optB88-vdW//rev-vdW-DF2 gives the reaction IrCp(CO)2* → IrCp(CO)* + CO* on Ir(111) precovered with 5.6 CO per nm² (1.61 nm² cell) (remark: the same calculation in rev-vdW-DF2 missed its lab check on clean surfaces' barriers) an energy of the activated complex relative to the reactant in the gas phase of -2.23 eV.
r2SCAN+rVV10 predicts that the band of the O-H stretch of weakly hydrogen-bonded OH bonded to Hf and Si (one mode per cell) at the reacting site after the step Si-O-H* + HfCl4 → Si-O-HfCl3* + HCl (earlier: SiCl4 binds at O-H and loses Cl as HCl, then H2O replaces the grafted group's Cl with OH, releasing HCl (three times)) on α-cristobalite SiO$_{2}$(101) surface with 4.9 single silanol groups per nm² (supercell cross-section 1.6 nm²) (remark: not checked against measurements; the product may have lower forms) has an IR intensity per cell with the field normal to the surface of 2.4 km/mol.
RPBE//rev-vdW-DF2 predicts that the reaction Ta(CH3O)4N* + H* → Ta(CH3O)3N* + CH3OH* on N-terminated ε-TaN(10-11) (remark: the saddle is only one stage's, and another may be higher; a lower path, on which other bonds change too, may exist; a much lower path may exist; DFT didn't follow the whole path) has an E$_{a}$ relative to separately adsorbed reactants of 1.90 eV.
r2SCAN-D4//ωB97X-D3(BJ) gives the gas-phase protolysis MgCp2 + HI → MgCpI + CpH (remark: the same calculation in ωB97M-V missed its lab check on activation energies) an enthalpy barrier at 298 K with respect to the free reactants on the singlet potential energy surface of 16.2 kJ mol⁻¹.
PBEsol on HSE06 geometries predicts that S on O's site next to Sn on Hf's site in monoclinic HfO2 [P21/c] (charge +1, spin 1/2, on the O site with 3 Hf at a mean 2.08 Å, about C1 symmetry, nucleus: Sn with 5 O at 2.01 to 2.22 Å and 1 S at 2.33 Å, part of the defect, 2.33 Å from the atom with the most spin) (remark: this charge is never the stable one; the isotropic part lacks core polarization) has an isotropic component of the tin-119 hyperfine tensor of -14.4 MHz and a ¹¹⁹Sn dipolar hyperfine coupling T (A∥ = a$_{iso}$ + 2T) of -8.92 MHz.
rev-vdW-DF2 gives the band of the O-H stretch of OH bonded to two Al (one mode per cell) at the reacting site after the step O-H* + (O)2HfCl2* → (O)3HfCl* + HCl (earlier: HfCl4 binds at O-H and loses Cl as HCl, then the grafted group loses Cl as HCl to another O-H) on α-Al$_{2}$O$_{3}$(0001) (hydroxylated, bridging OH: 15.3 nm⁻²) (supercell cross-section 1.4 nm²) (remark: such values missed their lab check in r2SCAN+rVV10; the product may have lower forms) a vibrational frequency in the harmonic approximation of 3695 cm^-1.
HISS predicts that a Ga vacancy near the interface of SiO2 on GaN(1-100) (0.6 Å into the GaN from interface 2, at a site bonded to 3 N + 1 O) (remark: one site in one model; a nearby site is lower; a lower state of another sort isn't counted; includes a wider rearrangement of the stack; not converged with the cell's size; the same calculation in HSE06 missed its lab check) has an effective correlation energy U_eff at charge state -1 of -0.42 eV and an effective correlation energy U_eff at charge state -2 of -0.24 eV.
r2SCAN meta-GGA gives an O atom (bonded to 4 Zn; 3.53 Å from the defect) at an O vacancy (charge 0; the missing O was bonded to 1 In, 1 Ga and 2 Zn; nearest metals Zn at 1.8 Å, In at 1.9 Å, Zn at 1.9 Å, Ga at 2.5 Å and Zn at 3.4 Å) in amorphous In-Ga-Zn oxide (In:Ga:Zn = 1:1:2) (remark: such values missed their lab check; a learned potential made the glass; the sign means little, as η is near 1) a ¹⁷O quadrupole coupling constant (C_Q) of -0.65 MHz and a quadrupolar asymmetry parameter η$_{Q}$ of 0.93.
harmonic transition-state theory on rev-vdW-DF2 gives the reaction WO(C$_{2}$H$_{5}$)F$_{3}$* + H* → WOF$_{3}$* + C$_{2}$H$_{6}$* on the W(110) surface (remark: this method missed its lab check on barriers) a log10 of the forward rate constant in s⁻¹ at 200 °C, per site at unit coverages of 0.9, a log10 of the forward rate constant in s⁻¹ at 300 °C, per site at unit coverages of 3.1, a log10 of the forward rate constant in s⁻¹ at 400 °C, per site at unit coverages of 4.7 and a log10 of the reverse rate constant in s⁻¹ at 300 °C, per site at unit coverages of 0.1.
r2SCAN meta-GGA gives an In atom (bonded to 5 O; 3.37 Å from the defect) at interstitial H (charge -1; as H on metal; nearest metals Zn at 1.6 Å, In at 2.1 Å, In at 2.6 Å, In at 3.0 Å and In at 3.4 Å) in amorphous phase of In-Ga-Zn-O with 2:1:2 cation stoichiometry (remark: not checked against measurements; a learned potential made the glass; usually not the lowest form at this charge; without the cell's charged background, about 0.2 eV higher per unit of positive charge; with the core hole its sign may differ) an initial-state In 1s core-level binding energy shift relative to the In average in the defect-free film of -0.21 eV and a ΔE$_{B}$(In 1s, initial state) with respect to the same site in the defect-free cell of 0.01 eV.
LDA on r2SCAN+rVV10 geometries predicts that a shorted capacitor of wurtzite Al0.67Sc0.33N (0001) on Mo(110) and under Ru(0001) (8 cation planes thick, ordered alloy with zigzag chains of the rarer cation, bcc Mo and hcp Ru strained to fit the film, abrupt single-domain model) (remark: not checked against measurements; such voltages were far off in lab checks, mostly with the wrong sign) has a built-in bias from the top-minus-bottom electron barrier difference at zero electric displacement of 0.33 V.
LAK on r2SCAN geometries gives an In atom (bonded to 5 O; 3.54 Å from the defect) at interstitial H (charge +1; as a hydroxyl; nearest metals Ga at 2.4 Å, Ga at 2.5 Å, Ga at 2.5 Å, Ga at 2.6 Å and In at 3.2 Å) in amorphous In-Ga oxide (In:Ga = 1:1) (remark: such values missed their lab check, which had only other elements; a learned potential made the glass) a QCC C_Q for In-115 of 230 MHz.
LAK ΔSCF on r2SCAN geometries gives an O atom (bonded to 3 Ti at 1.99 to 2.36 Å and 1 Hf at 2.10 Å; 2.2 Å from the defect's centre; 1.2 Å outside the electrode's outer plane that the polarization points towards) at interstitial F (2.4 Å into the orthorhombic Hf0.5Zr0.5O2 from the electrode's outer plane that the polarization points towards) in a stack of orthorhombic Hf$_{0.5}$Zr$_{0.5}$O$_{2}$ sandwiched between two TiN(111) electrodes with 5.6 extra O/nm² (remark: atoms' shifts narrowly missed their lab check; one small model of the interface; the oxide has a head-to-head domain wall) an O 1s BE shift vs. the same atom without the defect of -0.75 eV.
HSE06 + a hydrogenic model with r2SCAN's band mass predicts that the Cu interstitial (Cu$_{\mathrm{i}}$) in cubic ordered Ga$_{0.25}$Al$_{0.75}$P [P-43m] (chemically ordered alloy) (remark: a lower state may be missing; less sure for a partly filled d or f shell; this method missed its lab check) has a donor level (0/+) above E$_{v}$ of 2.16 eV and a donor level (0/+) below E$_{c}$ of 0.15 eV.
r2SCAN+rVV10 predicts that a shorted capacitor of wurtzite Al0.67Sc0.33N (0001) between Mo(110) electrodes (8 cation planes thick, ordered alloy with zigzag chains of the rarer cation, at -1% biaxial strain, bcc Mo strained to fit the film, abrupt single-domain model, planes counted from the interface that the polarization points away from) (remark: not checked against measurements; the electrode is strained by up to 5.3%) has a PDOS of cation plane 1 at the Fermi level of 0.041 per eV per cation, a PDOS of cation plane 2 at the Fermi level of 0.0045 per eV per cation, a PDOS of cation plane 3 at the Fermi level of 0.00055 per eV per cation, a PDOS of cation plane 4 at the Fermi level of 9.6e-05 per eV per cation, a PDOS of cation plane 5 at the Fermi level of 0.00021 per eV per cation and a PDOS of cation plane 6 at the Fermi level of 0.00097 per eV per cation.
DFT (PBEsol) gives the band of the symmetric Si-C stretch of CH3 bonded to Si (one mode per cell) at the reacting site after the step SiMe3(NMe2) → SiMe3* + NMe2* on InP(110), clean surface (supercell cross-section 1.5 nm²) (remark: not checked against measurements; the product may have lower forms) an IR intensity per cell with the field normal to the surface of 3.1 km/mol.
B3LYP-D4/C-PCM predicts that B–O bond cleavage in B(OH)$_{2}$-OSi(OH)$_{3}$ (a borosilicate glass cluster model) by HF in aqueous solution (no added explicit waters, c(etchant) = 1 mol dm⁻³, via an associative pathway) (remark: this method missed its lab check) has a ΔG(lower → upper point) at T = 25 °C using the barrier-determining pair from ωB97M-V of 109.2 kJ mol⁻¹.
LAK ΔSCF on r2SCAN geometries predicts that an O atom (of a hydroxyl; neighbours Zn at 1.93 Å (which has 4 O), Zn at 1.94 Å (4 O); H at 0.983 Å; 0.98 Å from the defect) at interstitial H (charge +1; as a hydroxyl; nearest metals Zn at 2.4 Å, Ga at 2.5 Å, Zn at 2.5 Å, In at 2.9 Å and In at 3.1 Å) in amorphous phase of In-Ga-Zn-O with 3:2:1 cation stoichiometry (remark: a learned potential made the glass; without the cell's charged background, about 0.2 eV higher per unit of positive charge) has a XPS chemical shift ΔE$_{b}$ of the O 1s level relative to its mean in the defect-free film of 0.88 eV.
B3LYP-D4/C-PCM predicts that the first transition state in the aqueous cleavage of the Si-H bond of Si(OH)-H on an edge of a ten-atom cage cut from silicon and capped with H, as on a (100) face (a cluster model of silicon) by NH2O⁻ (3 further explicit waters, etchant at 1 mol/L, associative path; at this point: Si-O forms and H transfer) has a Si–H distance to the leaving group of 1.489 Å, an imaginary frequency magnitude of 129 cm^-1, a Si···O distance for the bond being formed of 2.478 Å and an angle θ between the incipient bond and the bond to the leaving group (LG) of 81 deg.
r2SCAN meta-GGA predicts that a Ga atom (neighbours O at 1.89, 1.91, 1.92, 1.99 and 2.10 Å; nearest metal Zn at 2.73 Å; 3.94 Å from the defect) at an O vacancy (charge +2; the missing O was bonded to 2 Ga and 1 Zn; nearest metals Ga at 1.9 Å, Ga at 2.0 Å, Zn at 2.0 Å, Zn at 3.2 Å and Ga at 3.3 Å) in amorphous gallium zinc oxide with an atomic Ga:Zn ratio of 2:1 (remark: such values missed their lab check; a learned potential made the glass; includes a lasting rearrangement of the glass) has a quadrupole interaction constant C_Q of the ⁷¹Ga nucleus of 24.7 MHz and a quadrupolar asymmetry parameter η$_{Q}$ of 0.51.
HSE06 ΔSCF on r2SCAN+rVV10 geometries gives a Xe atom (no bond to the surface) of reacted XeF2 (split into Xe (with no bond to the surface) and 2 × F (on Ge)) on Ge(100)-(2×1), with one H on each dimer atom (coverage 0.78 per nm²) (remark: not checked against measurements; other products may be lower) a Xe 3d5/2 CLS relative to Xe coordinated to 2 F in an isolated XeF$_{2}$ molecule of -4.81 eV.
TASK predicts that P on Si's site with added H near the interface of HfO2 on Si(001) (8.5 Å into the Si from interface 1, the upper (001) face of Si against HfO2) (remark: one site in one model; a metastable level in HSE06; the passivant doesn't stay bonded at the defect; the same calculation in HSE06 missed its lab check) has a thermodynamic transition level ε(+2/+1) relative to the Si valence band maximum of 0.08 eV.
LC-ωPBE-D3(BJ)/SMD//B3LYP-D4 with no outer waters gives the aqueous conversion of [Hf(C6H4NO2)(OH)(H2O)5]²⁺ (dodecahedral, singlet, ligand bound by 1 carboxyl O and 1 ring N) to [Hf(C6H4NO2)(OH)(H2O)4]²⁺ (pentagonal bipyramidal, singlet, ligand bound by 1 carboxyl O and 1 ring N) (balanced by liquid water; ligand, in any protonation state: picolinate) (remark: not checked against measurements) a standard Gibbs free energy change at 25 °C of -8.2 kJ mol⁻¹.
rev-vdW-DF2//r2SCAN+rVV10 predicts that the reaction Zr(NMe2)2* + 2 F* → Zr vacancy + ZrF2(NMe2)2(g) at a top Zr atom (originally bonded to 6 F) on ZrF$_{4}$(-111) in the β phase (1.80 nm^2 surface supercell) (remark: not checked against measurements; a state may be metastable) has an E$_{des}$(etch product) of 2.24 eV.